Simulation summary

Within PBEsol ΔSCF on r²SCAN geometries, a complex of a Si atom occupying an In lattice site and a Be atom occupying an In lattice site ($\mathrm{Si_{In}}$–$\mathrm{Be_{In}}$) in zinc-blende indium phosphide (charge 0, atom: Be with 4 P at 2.22 to 2.37 Å, part of the defect) (remark: such values missed their lab check, which had only other elements; one k-point can split like atoms by about 0.3 eV) is found to have a Be 1s XPS chemical shift vs. Be on the In site (q = -1) of 0.40 eV.
Within PBEsol ΔSCF on r²SCAN geometries, Be on Ga's site next to S on As's site in CuAu-I ordered InGaAs2 (P-4m2) (In and Ga in alternate (001) planes (the real alloy is mostly random), charge 0, atom: Be with 1 S at 2.31 Å and 3 As at 2.31 to 2.32 Å, part of the defect) (remark: such values missed their lab check, which had only other elements; one k-point can split like atoms by about 0.3 eV) is found to have a Be 1s XPS chemical shift vs. Be on the Ga site (q = -1) of 0.72 eV.